| formula | symmetry | system | theory | remark | result |
|---|---|---|---|---|---|
| hydroxylated α-Al₂O₃(0001) surface with 15.3 bridging OH groups per nm² | - | Al atom (bonded to 3 I, and to 3 O of the surface) of intact adsorbed AlI3, coverage 0.73 per nm² | HSE06 ΔSCF on r2SCAN+rVV10 geometries | its lab check passed, but had no case like this | core-level Al 2p3/2 binding-energy shift (relative to the substrate's own line) 1.38 eV |
| the reaction CH2NH* → CHNH* + H* on Al/Cu-terminated η2-CuAl(001) (axes b < c < a) | - | - | RPBE//rev-vdW-DF2 | not checked against measurements | reaction energy (each species adsorbed separately) 0.41 eV |
| gaseous SnH(OMe)3 | - | name: hydridotrimethoxotin | binary-encounter-Bethe (BEB) theory on G0W0 levels//ωB97X-D3(BJ) | not checked against measurements | total electron-impact ionization cross section at 12 eV 0.503 Å²; total electron-impact ionization cross section at 15 eV 2.03 Å²; total electron-impact ionization cross section at 20 eV 5.93 Å²; total electron-impact ionization cross section at 30 eV 11.8 Å²; total electron-impact ionization cross section at 50 eV 17.0 Å²; total electron-impact ionization cross section at 70 eV 18.3 Å² |
| a shorted capacitor of polar (Pca21) Hf0.5Zr0.5O2 (001) between Ti-ended TiN(111) electrodes | - | 8 cation planes thick, ordered alloy, rock-salt TiN strained to fit the film, single domain, polarization counted from cubic fluorite, with Si in place of all the outermost cations at its top interface, at the top electrode | TASK on r2SCAN+rVV10 geometries | the same calculation in r2SCAN+rVV10 missed its lab check; an interface reacted; includes any change in the interface's bonding | change in the electron barrier on polarization switching (pointing away from the electrode minus toward it) 1.22 eV |
| β-Si3N4(0001) with 6.0 NH2 and 6.0 NH per nm² | - | etch step (*N)2Si(OH)2 + H3PO4(g) → (*N)Si(OH)2(OPO(OH)2)···*NH (H3PO4 adding across the Si-N back bond; once the site has reacted with 1 H2O; the site also has a dative bond to *NH2), 1.50 nm² cell | r2SCAN+rVV10 | - | length of the new Si-O bond in the product 1.91 Å; length of the new N-H bond in the product 1.04 Å |
| ZnO (zinc oxide) | P6₃mc | wurtzite structure, in compression along [0001], other stresses relaxed | DFT-r2SCAN | - | transverse strain (along [2-1-10], at 0.8% compressive strain) 0.3 %; transverse strain (along [2-1-10], at 2% compressive strain) 0.7 %; transverse strain (along [2-1-10], at 4% compressive strain) 1.4 %; transverse strain (along [2-1-10], at 6% compressive strain) 2.1 %; transverse strain (along [2-1-10], at 8% compressive strain) 2.9 %; transverse strain (along [2-1-10], at 8.8% compressive strain) 3.2 % |
| reaction Rh(MeCp)(chd)* → Rh(cyclo[CH2CHCHCHCHCH])(MeCp)* + H* on Rh(111) precovered with 7.6 CO per nm² | - | 1.57 nm² cell, chd: 1,3-cyclohexadiene | rev-vdW-DF2 | this method missed its lab check on clean surfaces' barriers; the barrier may be too high, as the path starts above the reactants' lowest state | activation barrier from the adsorbed reactant 0.81 eV; energy of the transition state less that on the clean surface, both relative to the gas -0.65 eV |
| (213̄1) twin-matrix interface in HCP titanium | - | - | LDA + Landauer transport | the same calculation in r2SCAN missed its lab check; may depend on the cell's size; its magnetic state is unsure | specific resistance 2.68 fΩ m²; mean electron reflection probability 63.2 %; Landauer conductance per area 0.2358 ×10¹⁵ S/m² |
| amorphous SiBCN with 8% H (modelled as Si28B24N54C8H10) | - | reaction Si-N + HBr → Si-Br + H-N of one molecule with one Si-N bond, at one 1.67 Å bond picked as typical, with the attacked Si bonded to 3 N and 1 C, and the leaving N to 3 Si at angles of 124° and 140° to the bond | PBE0-D3(BJ) on r2SCAN+rVV10 geometries | barely checked against measurements; the glass is a bond-switching model; other bonds change too; this glass's gap and easiest reactions may be those of defects; probably about 0.2 eV too low, to judge by coupled cluster on molecules; the attacked bond doesn't fully break | transition-state energy (relative to the free gas and the empty glass) 6.27 eV; activation barrier (from the molecule's lowest state beside the bond) 0.15 eV |
| InP(001) in its 2×4 mixed-dimer structure, otherwise bare | - | reaction AsH2C(CH3)3(g) + Cl* → AsHC(CH3)3* + HCl(g) (exchange with a surface group; the molecule's H atom bonds to the surface group's Cl atom, and the rest of the molecule stays on the surface) at a surface In atom, a neighbouring P bears H, 2.77 nm² cell | transition-state theory on HSE06-D3(BJ)//r2SCAN+rVV10 | not checked against measurements; a higher saddle may lie on the way; the barrier may be largely the molecule's release from another site; the products lie above the transition state | log10 of the rate constant of crossing the barrier in s⁻¹ (from the adsorbed state, 400 °C) -1.1; log10 of the rate constant of crossing the barrier in s⁻¹ (from the adsorbed state, 550 °C) 1.4; log10 of the rate constant of crossing the barrier in s⁻¹ (from the adsorbed state, 700 °C) 3.1 |
| orthorhombic Hf₀.₅Zr₀.₅O₂ MIM structure (W(001) electrodes, O excess of 6.0 atoms/nm²) | - | O atom (bonded to 1 W at 2.03 Å and 2 Zr at 2.12 to 2.15 Å; 3.1 Å from the defect's centre; 2.2 Å into the orthorhombic Hf0.5Zr0.5O2 from the electrode's outer plane that the polarization points towards) at N on O's site (in the electrode's outer plane that the polarization points towards) in a stack | LAK ΔSCF on r2SCAN geometries | atoms' shifts narrowly missed their lab check; one small model of the interface; the stack has a lower, rebuilt form; includes a wider rearrangement of the stack; atoms move off their sites; the oxide's binding energies are probably too high | core-level O 1s binding energy (from the Fermi level, calibrated to one measured line) 530.60 eV |
| ordered Hf₀.₅Zr₀.₅O₂ | Pc | Al–Y complex (AlZr–YHf), polar orthorhombic phase, Hf and Zr in alternate (001) planes, charge 0, atom: O with 1 O at 1.51 Å, 1 Al at 2.08 Å, 1 Zr at 2.18 Å and 1 Y at 2.39 Å, 2.1 Å from the defect | r2SCAN ΔSCF | such values missed their lab check; less sure, as charge may have moved towards the hole | core-level O 1s binding-energy shift (relative to the same site in the perfect crystal) 2.67 eV; core-level O 1s binding-energy shift (relative to the mean over O's sites in the perfect crystal) 2.45 eV; final-state (screening) part of the O 1s shift (relative to the same site in the perfect crystal) 0.19 eV |
| S-covered Nb(110) at a coverage of 1.1 S atoms/nm², starting from the clean surface | - | 0.92 nm² cell | r2SCAN+rVV10 | from a provisional projection | mean ICOHP of the intact back bonds to Nb before the modification (surface Nb bonded to 1 S of the added atoms) -2.13 eV; mean ICOHP of the intact back bonds to Nb after the modification (surface Nb bonded to 1 S of the added atoms) -1.96 eV |
| beta-Ga2O3 | C2/m | N on O's site next to interstitial Ga, charge +1, spin 1/2, on the O site with 3 Ga at a mean 1.87 Å, about Cs symmetry, nucleus: O with 4 Ga at 1.95 to 2.06 Å, 1.95 Å from the atom with the most spin, mean of 2 alike | r2SCAN on HSE06 geometries | this charge is never the stable one; in a test radical the isotropic part was over 25% off the all-electron value | isotropic ¹⁷O hyperfine coupling a -77.8 MHz; axial ¹⁷O hyperfine coupling b (A∥ = a + 2b) -10.7 MHz |
| TaBr* → Ta* + Br* on Al-terminated Al₃Ta(110) with 9.3 C/nm² precoverage | - | 1.4 nm² cell | harmonic transition-state theory on optB88-vdW//rev-vdW-DF2 | the same calculation in rev-vdW-DF2 missed its lab check on clean surfaces' barriers; the surface itself rearranges; an adsorbed state may be short-lived; the layer has a lower arrangement that the search missed; the search may have missed a lower arrangement of the layer; may include a further rebuilding of the surface | log10 of the forward rate constant in s⁻¹ (200 °C) -2.5; log10 of the forward rate constant in s⁻¹ (300 °C) 0.1; log10 of the forward rate constant in s⁻¹ (400 °C) 1.9 |
| O-vacancy–F complex near the SiO₂/Si₀.₇₅Ge₀.₂₅(001) interface (Si₀.₇₅Ge₀.₂₅ strained to Si) | - | 0.4 Å into the amorphous SiO2 from interface 1 | DFT-r2SCAN | one site in one model; shallow levels aren't counted; its depth differs with its charge | stable charge with the Fermi level at the VBM of Si0.75Ge0.25 1 e; stable charge with the Fermi level at the CBM of Si0.75Ge0.25 0.00 e |
| α-quartz GeO2 | P3121 | interstitial H, net spin 0 μB at charge +1 and 1 μB at charge 0 | DFT-HSE06 | one charge is never the lowest (negative U); the carrier changes its orbital on the way; such barriers missed their lab check, and real ones can be far lower | classical capture barrier from the configuration-coordinate curves (hole capture at charge 0) 1.61 eV |
| PdSi (palladium silicide) | Pnma | free-standing 0.97 nm diameter [100] nanowire, 28 atoms per repeat, as Pd14Si14 | DFT-r2SCAN | partly reconstructed from the ideal cut | density of states at the Fermi level 0.178 states/(eV atom) |
| fluorinated monoclinic HfO₂(1̄11) with a surface F density of 18.3 × 10¹⁴ cm⁻² | - | C atom (bonded to 3 H and S) of intact adsorbed MeSH, coverage 0.76 per nm² | HSE06 ΔSCF on r2SCAN+rVV10 geometries | its lab check passed, but had no case like this; the surface is metastable, as it has a lower form; a bond of the surface opens | core-level C 1s binding energy (from the vacuum level of the adsorbate-free surface, calibrated to one measured line) 291.58 eV |
| the reaction Al(C2H5)2(EtCp)* → Al(C2H5)2* + (EtCp)* on Al/Ru-terminated RuAl(110) | - | - | harmonic transition-state theory on rev-vdW-DF2 | this method missed its lab check on barriers | log10 of the backward rate constant in s⁻¹ (300 °C, per site at unit coverages) 8.6; log10 of the reaction probability per collision from the gas (300 °C) 0.0 |
| silicon-rich amorphous SiN:H containing 13 at.% hydrogen (modeled as Si₅₂N₅₆H₁₆) | - | reaction Si-Si + NH3 → Si-NH2 + H-Si of one molecule with one Si-Si bond, lowest found in a search over such bonds | rev-vdW-DF2 on r2SCAN+rVV10 geometries | barely checked against measurements; the glass is a bond-switching model; probably about 0.2 eV too low, to judge by coupled cluster on molecules; a higher saddle may lie on the way | transition-state energy (relative to the free gas and the empty glass) 0.66 eV |
| non-crystalline In-Zn oxide of metal composition In:Zn = 1:5 | - | O atom (neighbours Zn at 1.95 Å (which has 4 O), Zn at 1.95 Å (4 O), Zn at 2.03 Å (5 O), Zn at 2.29 Å (4 O); 3.33 Å from the defect) at an O vacancy holding one H (charge +1; as H on metal; the missing O was bonded to 1 In and 3 Zn; nearest metals Zn at 2.1 Å, Zn at 2.2 Å, Zn at 2.4 Å, In at 2.4 Å and Zn at 3.1 Å) | HSE06 ΔSCF on r2SCAN geometries | not checked against measurements; a learned potential made the glass; without the cell's charged background, about 0.2 eV higher per unit of positive charge | core-level O 1s binding-energy shift (relative to its element's mean in the defect-free film) 0.05 eV |
| GaN (gallium nitride) | - | Ca–Li complex (Ca_Ga–Liᵢ), charge +1, spin 1/2, about Cs symmetry, nucleus: Ga with 4 N at 1.91 to 2.00 Å, 2.0 Å from the atom with the most spin | DD-PBE0 on HSE06 geometries | the isotropic part lacks core polarization | isotropic ⁶⁹Ga hyperfine coupling a -65.1 MHz; axial ⁶⁹Ga hyperfine coupling b (A∥ = a + 2b) -2.26 MHz |
| non-crystalline Ga-Zn oxide of metal composition Ga:Zn = 5:1 | - | Zn atom (bonded to 4 O; to 5 O without the defect; 2.26 Å from the defect) at an O vacancy (charge 0; the missing O was bonded to 2 Ga and 1 Zn; nearest metals Ga at 1.6 Å, Ga at 1.6 Å, Zn at 2.3 Å, Ga at 2.9 Å and Ga at 3.2 Å) | LAK on r2SCAN geometries | such values missed their lab check; a learned potential made the glass | quadrupole coupling C_Q of ⁶⁷Zn -14.4 MHz |